First-principles data

[r²SCAN] monoclinic Ag2Cs4Te3 (space group C2/c): atomic volume = 49.3 Å³ per atom